DFT results

| Compound | System | Method | Remark | Result |
|---|---|---|---|---|
| Ni substituting for Al at the coincidence interface of RhAl(110) with O-terminated α-quartz SiO2(0001) | one solute atom per 1.25 nm², matched at 10:6 surface cells, rotated by 0°, SiO2 strained by 0.9% and -1.1% | r²SCAN | this method missed its lab check; an idealized interface, with no sites tried inside the SiO2; the partner has distorted; the conductor would break within itself first; the fracture surfaces are metastable; the bare oxygen-rich face may have a lower form | Rice-Wang change in work of separation per solute atom, solute on the RhAl fracture surface (negative if embrittling) -1.16 eV; ΔW_sep (solute on the RhAl fracture surface) -0.15 J/m² |
| Mo at the coincidence interface of Cu(111) with Ru(0001) | one solute atom per 0.72 nm², matched at 13:12 surface cells, rotated by 16.1°, Ru strained by -2.7% and -2.7% | GGA-PBEsol | the same calculation in r2SCAN missed its lab check; an idealized interface, with no sites tried inside the Ru; the conductor would break within itself first | solute-induced change in the work of separation per solute atom in the Rice-Wang model, solute on the Ru side after fracture (negative = embrittling) 0.76 eV |
| Ti at the Rh/TaN coincidence phase boundary, (111) plane of Rh against the N-terminated (0001) plane of WC-type TaN | one solute atom per 1.00 nm², matched at 16:13 surface cells, rotated by 13.9°, TaN strained by 1.5% and 1.5% | r²SCAN | this method missed its lab check; an idealized interface, with no sites tried inside the TaN; the host has moments that may be an artifact; the fracture surfaces are metastable | Rice-Wang change in work of separation per solute atom, solute on the TaN fracture surface (negative if embrittling) -0.25 eV; ΔW_sep (solute on the TaN fracture surface) -0.04 J/m² |
| P_Mo substitution at the coincidence-site-lattice interface between tetragonal MoSi₂(110) and a graphene bilayer | one solute atom per 0.71 nm², matched at 4:13 surface cells, rotated by 13.9°, graphene strained by 2.1% and 1.8% | rev-vdW-DF2 | the same calculation in r2SCAN missed its lab check; an idealized interface, with no sites tried inside the graphene | Rice-Wang change in work of separation per solute atom, solute on the MoSi₂ fracture surface (negative if embrittling) -0.16 eV |
| Y at the (10-12)[1-210] symmetric tilt grain boundary in hcp Ru | one solute atom per 0.69 nm² | RPBE | only its sign in r2SCAN was checked against measurements | free-surface minus interface segregation energy per solute atom (Rice-Wang, negative = embrittling), with the most stable site on either fracture surface -2.17 eV |
| Bi atom at the Σ3 twist boundary on the (110) plane of bcc Mo | one solute atom per 0.84 nm² | GGA-PBEsol | only its sign in r2SCAN was checked against measurements | Rice-Wang ΔW_sep per solute, no solute migration to a better surface site after cleavage (< 0 embrittling) -3.49 eV |
| Al substituting for Si at the coincidence interface of Si-terminated NiSi2(111) with N-terminated TiN(111) | one solute atom per 0.88 nm², matched at 7:12 surface cells, rotated by 10.9°, TiN strained by -2.8% and -2.8% | RPBE | the same calculation in r2SCAN missed its lab check; an idealized interface, with no sites tried inside the TiN; the conductor would break within itself first; the fracture surfaces are metastable | Rice-Wang change in work of separation per solute atom, solute on the NiSi₂ fracture surface (negative if embrittling) 0.07 eV |
| Re at the Cu/TaN coincidence phase boundary, (111) plane of Cu against the Ta-terminated (0001) plane of WC-type TaN | one solute atom per 0.66 nm², matched at 4:3 surface cells, rotated by 30°, TaN strained by -0.6% and -0.6% | r²SCAN | this method missed its lab check; an idealized interface, with no sites tried inside the TaN; the host has moments that may be an artifact; the conductor would break within itself first | solute-induced change in the work of separation per solute atom in the Rice-Wang model, solute on the Cu side after fracture (negative = embrittling) 1.46 eV; Δ(2γ_int), solute on the Cu fracture surface 0.35 J/m² |
| Zn replacing Ti at the (131) twin boundary in C54-phase TiSi₂ | one solute atom per 0.73 nm², with a the shortest axis and c the longest | RPBE | not checked against measurements | free-surface minus interface segregation energy per solute atom (Rice-Wang, negative = embrittling), with the most stable site on either fracture surface -1.72 eV |
| Sn at the coincidence interface of Rh(111) with cubic (3C) SiC(111) terminated by Si | one solute atom per 0.75 nm², matched at 4:3 surface cells, rotated by 30°, SiC strained by 0.7% and 0.7% | r²SCAN | this method missed its lab check; an idealized interface, with no sites tried inside the SiC; the conductor would break within itself first; includes a transfer of charge that parted faces wouldn't have | Rice-Wang change in work of separation per solute atom, solute on the SiC fracture surface (negative if embrittling) -0.54 eV; ΔW_sep (solute on the SiC fracture surface) -0.12 J/m² |
| Zr at the Mo/TaN coincidence phase boundary, (110) plane of Mo against the Ta-terminated (0001) plane of WC-type TaN | one solute atom per 1.05 nm², matched at 15:14 surface cells, rotated by 0.4°, TaN strained by 1.4% and -0.7% | GGA-PBEsol | the same calculation in r2SCAN missed its lab check; an idealized interface, with no sites tried inside the TaN | solute-induced change in the work of separation per solute atom in the Rice-Wang model, solute on the Mo side after fracture (negative = embrittling) -1.10 eV |
| Co substituting for Cu at the coincidence interface of Al-terminated θ-CuAl2(001) with N-terminated WC-type TaN(0001) | one solute atom per 1.08 nm², matched at 3:15 surface cells, rotated by 15°, TaN strained by 0.1% and -3.7% | RPBE | the same calculation in r2SCAN missed its lab check; an idealized interface, with no sites tried inside the TaN; the fracture surfaces are metastable; the conductor would break within itself first | Rice-Wang change in work of separation per solute atom, solute on the CuAl₂ fracture surface (negative if embrittling) -0.21 eV |